Within HSE06, C on O's site next to Mg on Al's site in α-Al2O3 (space group R-3c) (charge 0, spin 1/2, about C1 symmetry, nucleus: Al with 6 O at 1.83 to 1.98 Å, 2.88 Å from the atom with the most spin) (remark: the isotropic part lacks core polarization) is found to have an isotropic hyperfine parameter a for ²⁷Al of 19.0 MHz and an axial part b of the aluminum-27 hyperfine interaction (A∥ = A_iso + 2b) of 1.68 MHz.
Within PBEsol on HSE06 geometries, the nitrogen–silicon complex (N_i–Si_Al) in wurtzite aluminium nitride (charge +1, spin 1/2, about Cs symmetry, nucleus: Al with 5 N at 1.90 to 2.17 Å, 2.17 Å from the atom with the most spin) (remark: the isotropic part lacks core polarization) is found to have an isotropic hyperfine parameter a for ²⁷Al of -6.17 MHz and an axial part b of the aluminum-27 hyperfine interaction (A∥ = A_iso + 2b) of 0.45 MHz.
The boron–aluminum complex (B_N–Al_B) in h-boron nitride (space group #194) (at the measured lattice, charge -1, spin 1/2, about Cs symmetry, nucleus: Al with 3 N at 1.77 to 2.05 Å and 1 B at 1.91 Å, part of the defect, 1.91 Å from the atom with the most spin) was studied in HSE06 (remark: the isotropic part lacks core polarization), where its isotropic hyperfine parameter a for ²⁷Al equals 273 MHz and its axial part b of the aluminum-27 hyperfine interaction (A∥ = A_iso + 2b) equals 23.6 MHz.
Within r2SCAN on HSE06 geometries, the boron–aluminum complex (B_C–Al_Si) in 3C-carborundum (space group #216) (3C polytype, charge -1, spin 1/2, about C3v symmetry, nucleus: Al with 3 C at 1.96 Å and 1 B at 2.13 Å, part of the defect, 2.13 Å from the atom with the most spin) (remark: the isotropic part lacks core polarization) is found to have an isotropic hyperfine parameter a for ²⁷Al of 84.4 MHz and an axial part b of the aluminum-27 hyperfine interaction (A∥ = A_iso + 2b) of 28.2 MHz.
Al on Y's site in cubic Y2O3 (space group Ia-3) (charge +2, spin 1, on the Y site with 6 O at a mean 2.28 Å, about C2 symmetry, nucleus: Al with 4 O at 1.82 to 1.86 Å, part of the defect, 2.89 Å from the atom with the most spin) was studied in PBEsol on HSE06 geometries (remark: the isotropic part lacks core polarization), where its isotropic hyperfine parameter a for ²⁷Al equals -4.85 MHz and its axial part b of the aluminum-27 hyperfine interaction (A∥ = A_iso + 2b) equals 0.12 MHz.
The gallium–aluminum complex (Ga_Ge–Al_Ge) in rutile germanium(IV) oxide (space group #136) (charge 0, spin 1, about Cs symmetry, nucleus: Al with 6 O at 1.84 to 2.00 Å, part of the defect, 2.0 Å from the atom with the most spin) was studied in DD-PBE0 on HSE06 geometries (remark: the isotropic part lacks core polarization), where its isotropic hyperfine parameter a for ²⁷Al equals -7.34 MHz and its axial part b of the aluminum-27 hyperfine interaction (A∥ = A_iso + 2b) equals 0.52 MHz.